DFT results

A sheet of 1T'-TaTe2 (C2/m) (2 layers) was studied in LDA (remark: doubtful), where its DOS within ~0.2 eV of EF equals 0.372 states/eV per atom.

Within LDA, a (11-20)-oriented surface of trigonal Nb2C (No. 164) (6.3 Å film) is found to have a DOS within ~0.2 eV of EF of 0.860 states/eV per atom.

Within PBE, a (0 0 1)-oriented surface of MnP-type PtGe (No. 62) (12.2 Å film) is found to have a DOS within ~0.2 eV of EF of 0.376 states/eV per atom.

The (110) surface of TiNbRuAl2 (I4mm) (4.3 Å film) was studied in PBEsol, where its DOS within ~0.2 eV of EF equals 0.599 states/eV per atom.

hexagonal TaSnS2 (No. 194) was studied in r2SCAN+rVV10, where its DOS within ~0.2 eV of EF equals 0.278 states/eV per atom.

Within PBE, the (100) surface of rutile MoO2 (P42/mnm) (9.3 Å film) (remark: doubtful: the run may have ended in a false, metastable or unconverged electronic or spin state) is found to have a DOS within ~0.2 eV of EF of 0.791 states/eV per atom, a spin polarisation in the vicinity of the Fermi level of 13.94 % and a largest local spin magnetic moment μ_spin of 1.101 μ_B.

Within LDA, a (110) slab of NaYAgIn (about 8 Å thick) is found to have a DOS within ~0.2 eV of EF of 0.762 states/eV per atom.

A (0 1 0)-oriented surface of orthorhombic TiGeSi (No. 43) (8.6 Å film) was studied in PBE, where its DOS within ~0.2 eV of EF equals 0.852 states/eV per atom.